Zn2Sn2Sb3As [C2], at 300 K
functional: r2SCAN+rVV10
lattice thermal conductivity along the a axis within a single 100 nm grain: 4.4 W/m-K
lattice thermal conductivity along the b axis within a single 100 nm grain: 4.5 W/m-K
κ_L ∥ c (within one 100 nm grain): 4.6 W/m-K

YbB₂O₄ [No. 60]
functional: r2SCAN
rms displacement of O along the a axis at 298 K: 0.083 Å
rms vibrational amplitude of O in the b direction at 298 K: 0.083 Å
O c-axis RMS displacement at 298 K: 0.144 Å

NiCoNb₄ [No. 97]
functional: r2SCAN
dν/dP of the highest-wavenumber mode: 2.7 cm-1/GPa
mode Grüneisen parameter γ of the highest optical phonon: 1.74
smallest Gruneisen parameter of phonon modes at 50 cm-1 and above: 0.7
elastic bulk modulus: 206 GPa

Zn₂CuF₈ [No. 12], temp. 300 K
functional: r2SCAN
remark: metallic, and in good metals electrons carry most of the heat; the lattice part leaves out scattering by electrons, so may be too high
lattice thermal conductivity along the a axis within a single 100 nm grain: 2.0 W/m-K
lattice thermal conductivity along the b axis within a single 100 nm grain: 3.1 W/m-K
κ_L ∥ c (within one 100 nm grain): 1.4 W/m-K